Formula  System  Method  Remark  W 4f7/2 BE (vs. E_F, one-point calibration to experiment) [eV]  W 4f7/2 binding energy shift relative to the substrate peak [eV]
W(110) (clean surface)  surface W atom (bonded to H and 10 W, and to C of the adsorbate; level with the adsorbate-free surface's top heavy atom; one of 3 alike) beside intact adsorbed Ru(EtCp)2, surface concentration Γ = 0.88 nm⁻²  RPBE ΔSCF on r²SCAN+rVV10 geometries  its lab check passed, but had no case like this; partly dissociated, with a bond stretched by over 18%  31.28  -0.12